Simulation summary

## CuAlHfS4 in Imma
r2SCAN + SOC results
remark: The undoped crystal's own electrons and holes change the coefficient by 10 μV/K or more up to 10¹⁹ per cm³ at 600 K and up to 10²⁰ at 900 K, and the second set's often at heavier doping and lower temperature too. Those values, of which some even have their sign reversed, hang on the gap, and on giving electrons and holes the same relaxation time. r2SCAN usually makes a gap too narrow. HSE06 gives these bands a gap of 1.08 eV
undoped Seebeck coefficient with scattering by density of states (300 K): -623 μV/K
undoped Seebeck coefficient with scattering by density of states (600 K): -328 μV/K
undoped Seebeck coefficient with scattering by density of states (900 K): -225 μV/K

## CdSiAsP in Cc
r2SCAN + SOC results
undoped Seebeck coefficient with scattering by density of states (900 K): -479 μV/K

## ordered Cd0.5Zn0.5Se in R3m
r2SCAN + SOC results
undoped Seebeck coefficient with scattering by density of states (600 K): -938 μV/K
undoped Seebeck coefficient with scattering by density of states (900 K): -624 μV/K

## Hg2ZnTe3 in Cc
HSE06 + SOC results
undoped Seebeck coefficient with scattering by density of states (300 K): -598 μV/K
undoped Seebeck coefficient with scattering by density of states (600 K): -284 μV/K
undoped Seebeck coefficient with scattering by density of states (900 K): -186 μV/K

## MgGe2Se3 in Immm
HSE06 + SOC results
undoped Seebeck coefficient with scattering by density of states (600 K): 289 μV/K
undoped Seebeck coefficient with scattering by density of states (900 K): 285 μV/K

## ordered GaSb0.5P0.5 in P-4m2
r2SCAN + SOC results
remark: The undoped crystal's own electrons and holes change the coefficient by 10 μV/K or more up to 10¹⁸ per cm³ at 600 K and up to 10¹⁹ at 900 K, and the second set's often at heavier doping and lower temperature too. Those values, of which some even have their sign reversed, hang on the gap, and on giving electrons and holes the same relaxation time. r2SCAN usually makes a gap too narrow. HSE06 gives these bands a gap of 0.68 eV
undoped Seebeck coefficient with scattering by density of states (300 K): -397 μV/K
undoped Seebeck coefficient with scattering by density of states (600 K): -193 μV/K
undoped Seebeck coefficient with scattering by density of states (900 K): -136 μV/K

## BaLaAuTeSe2 in Cmcm
r2SCAN + SOC results
undoped Seebeck coefficient with scattering by density of states (900 K): 84 μV/K

## Hf2ZrN4 in Cmcm
HSE06 + SOC results
undoped Seebeck coefficient with scattering by density of states (600 K): -448 μV/K
undoped Seebeck coefficient with scattering by density of states (900 K): -330 μV/K

## CaRh2Si2 in I4/mmm
r2SCAN + SOC results
remark: The undoped crystal's own electrons and holes change the coefficient by 10 μV/K or more up to 10²¹ per cm³ at 300 K, up to 10²¹ at 600 K and up to 10²¹ at 900 K, and the second set's often at heavier doping and lower temperature too. Those values hang on the overlap, and on giving electrons and holes the same relaxation time. HSE06 gives these bands no gap
undoped Seebeck coefficient with scattering by density of states (300 K): 5 μV/K
undoped Seebeck coefficient with scattering by density of states (600 K): 8 μV/K
undoped Seebeck coefficient with scattering by density of states (900 K): 9 μV/K

## ordered Hg0.5Cd0.5S in Pmn2_1
r2SCAN + SOC results
remark: The undoped crystal's own electrons and holes change the coefficient by 10 μV/K or more up to 10¹⁸ per cm³ at 600 K and up to 10¹⁹ at 900 K, and the second set's often at heavier doping and lower temperature too. Those values, of which some even have their sign reversed, hang on the gap, and on giving electrons and holes the same relaxation time. r2SCAN usually makes a gap too narrow. HSE06 gives these bands a gap of 1.25 eV
undoped Seebeck coefficient with scattering by density of states (600 K): -520 μV/K
undoped Seebeck coefficient with scattering by density of states (900 K): -333 μV/K

## Hf3Pd4As4 in Pm
HSE06 + SOC results
undoped Seebeck coefficient with scattering by density of states (300 K): -1 μV/K
undoped Seebeck coefficient with scattering by density of states (600 K): 2 μV/K
undoped Seebeck coefficient with scattering by density of states (900 K): 3 μV/K

## ordered GeTe0.25Se0.75 in Pmn2_1
HSE06 + SOC results
undoped Seebeck coefficient with scattering by density of states (600 K): 126 μV/K
undoped Seebeck coefficient with scattering by density of states (900 K): 5 μV/K

## ordered ZnTe0.2Se0.8 in R3m
r2SCAN + SOC results
remark: The undoped crystal's own electrons and holes change the coefficient by 10 μV/K or more up to 10¹⁸ per cm³ at 900 K, and the second set's often at heavier doping and lower temperature too. Those values hang on the gap, and on giving electrons and holes the same relaxation time. r2SCAN usually makes a gap too narrow. HSE06 gives these bands a gap of 1.17 eV
undoped Seebeck coefficient with scattering by density of states (600 K): -584 μV/K
undoped Seebeck coefficient with scattering by density of states (900 K): -404 μV/K

## NiPt2Se6 in C2/m
r2SCAN + SOC results
remark: The undoped crystal's own electrons and holes change the coefficient by 10 μV/K or more up to 10²⁰ per cm³ at 300 K, up to 10²⁰ at 600 K and up to 10²¹ at 900 K, and the second set's often at heavier doping and lower temperature too. Those values, of which some even have their sign reversed, hang on the overlap, and on giving electrons and holes the same relaxation time. r2SCAN can close a real gap. HSE06 gives these bands a gap of 0.11 eV
undoped Seebeck coefficient with scattering by density of states (300 K): 0 μV/K
undoped Seebeck coefficient with scattering by density of states (600 K): 22 μV/K
undoped Seebeck coefficient with scattering by density of states (900 K): 37 μV/K

## CdIn2GeAs4 in I-42m
r2SCAN + SOC results
remark: The undoped crystal's own electrons and holes change the coefficient by 10 μV/K or more up to 10¹⁸ per cm³ at 300 K, up to 10¹⁹ at 600 K and up to 10¹⁹ at 900 K, and the second set's often at heavier doping and lower temperature too. Those values, of which some even have their sign reversed, hang on the gap, and on giving electrons and holes the same relaxation time. r2SCAN usually makes a gap too narrow. HSE06 gives these bands a gap of 0.44 eV
undoped Seebeck coefficient with scattering by density of states (300 K): -134 μV/K
undoped Seebeck coefficient with scattering by density of states (600 K): -61 μV/K
undoped Seebeck coefficient with scattering by density of states (900 K): -43 μV/K

## HfAuGa in P-6m2
HSE06 + SOC results
undoped Seebeck coefficient with scattering by density of states (300 K): 49 μV/K
undoped Seebeck coefficient with scattering by density of states (600 K): 98 μV/K
undoped Seebeck coefficient with scattering by density of states (900 K): 96 μV/K

## PtBe5 in F-43m
r2SCAN + SOC results
remark: The undoped crystal's own electrons and holes change the coefficient by 10 μV/K or more up to 10¹⁹ per cm³ at 300 K, up to 10²⁰ at 600 K and up to 10²⁰ at 900 K, and the second set's often at heavier doping and lower temperature too. Those values hang on the gap, and on giving electrons and holes the same relaxation time. HSE06 gives these bands a gap of 0.31 eV
undoped Seebeck coefficient with scattering by density of states (300 K): 111 μV/K
undoped Seebeck coefficient with scattering by density of states (600 K): 126 μV/K
undoped Seebeck coefficient with scattering by density of states (900 K): 110 μV/K

## Sr2Ca2As2O in I4/mmm
HSE06 + SOC results
undoped Seebeck coefficient with scattering by density of states (900 K): -852 μV/K

## sulvanite Cu3VS4 in P-43m
r2SCAN + SOC results
remark: The undoped crystal's own electrons and holes change the coefficient by 10 μV/K or more up to 10¹⁸ per cm³ at 900 K, and the second set's often at heavier doping and lower temperature too. Those values hang on the gap, and on giving electrons and holes the same relaxation time. r2SCAN usually makes a gap too narrow. HSE06 gives these bands a gap of 2.01 eV
undoped Seebeck coefficient with scattering by density of states (600 K): 894 μV/K
undoped Seebeck coefficient with scattering by density of states (900 K): 633 μV/K

## AuInS in P21/c
r2SCAN + SOC results
remark: The undoped crystal's own electrons and holes change the coefficient by 10 μV/K or more up to 10¹⁸ per cm³ at 900 K, and the second set's often at heavier doping and lower temperature too. Those values hang on the gap, and on giving electrons and holes the same relaxation time. r2SCAN usually makes a gap too narrow. HSE06 gives these bands a gap of 1.37 eV
undoped Seebeck coefficient with scattering by density of states (600 K): 26 μV/K
undoped Seebeck coefficient with scattering by density of states (900 K): -180 μV/K

## AgVF6 in C2/m
r2SCAN + SOC results
remark: The undoped crystal's own electrons and holes change the coefficient by 10 μV/K or more up to 10¹⁹ per cm³ at 900 K, and the second set's often at heavier doping and lower temperature too. Those values hang on the gap, and on giving electrons and holes the same relaxation time. r2SCAN usually makes a gap too narrow. HSE06 gives these bands a gap of 2.10 eV
undoped Seebeck coefficient with scattering by density of states (600 K): 800 μV/K
undoped Seebeck coefficient with scattering by density of states (900 K): 553 μV/K

## palladium selenite in P2_1/m
r2SCAN + SOC results
remark: The undoped crystal's own electrons and holes change the coefficient by 10 μV/K or more up to 10¹⁸ per cm³ at 900 K, and the second set's often at heavier doping and lower temperature too. Those values hang on the gap, and on giving electrons and holes the same relaxation time. r2SCAN usually makes a gap too narrow. HSE06 gives these bands a gap of 2.80 eV
undoped Seebeck coefficient with scattering by density of states (900 K): 195 μV/K

## Bi2Se2S in Immm
r2SCAN + SOC results
remark: The undoped crystal's own electrons and holes change the coefficient by 10 μV/K or more up to 10¹⁹ per cm³ at 300 K, up to 10²⁰ at 600 K and up to 10²⁰ at 900 K, and the second set's often at heavier doping and lower temperature too. Those values, of which some even have their sign reversed, hang on the gap, and on giving electrons and holes the same relaxation time. r2SCAN usually makes a gap too narrow. HSE06 gives these bands a gap of 0.10 eV
undoped Seebeck coefficient with scattering by density of states (300 K): -78 μV/K
undoped Seebeck coefficient with scattering by density of states (600 K): -69 μV/K
undoped Seebeck coefficient with scattering by density of states (900 K): -63 μV/K

## CoTaTe2 in P3m1
r2SCAN + SOC results
remark: The undoped crystal's own electrons and holes change the coefficient by 10 μV/K or more up to 10¹⁹ per cm³ at 600 K and up to 10²⁰ at 900 K, and the second set's often at heavier doping and lower temperature too. Those values hang on the gap, and on giving electrons and holes the same relaxation time. r2SCAN usually makes a gap too narrow. HSE06 gives these bands a gap of 0.70 eV
undoped Seebeck coefficient with scattering by density of states (300 K): 175 μV/K
undoped Seebeck coefficient with scattering by density of states (600 K): 229 μV/K
undoped Seebeck coefficient with scattering by density of states (900 K): 191 μV/K